DFT results

DFT-r2SCAN run on orthorhombic BaEuAu2 (space group Pmn21), 151Eu Mössbauer spectrum finished: Eu IS vs. EuF3 = -6.9 mm/s, Eu Mössbauer quadrupole coupling constant e²qQ = 9.52 mm/s, Eu-site Vzz = 7.58 ×10²¹ V/m², asymmetry parameter η of the Eu EFG tensor = 0.48
DFT-r2SCAN run on orthorhombic Ca2Pd2Ag (space group Immm) finished: interband ε2 at 3 eV = 7.2, interband ε2 at 5 eV = 5.0
DFT-r2SCAN run on Ag2Cu2O3 (space group I41/amd) finished: average Bader charge of Ag = 0.50 e, average Bader charge of Cu = 1.10 e, average Bader charge of O = -1.06 e
DFT-r2SCAN run on tetragonal Hf4CuZn (space group P4/mmm) finished: ⟨V_Bader⟩(Hf) = 18.1 Å3, ⟨V_Bader⟩(Cu) = 19.1 Å3, ⟨V_Bader⟩(Zn) = 20.1 Å3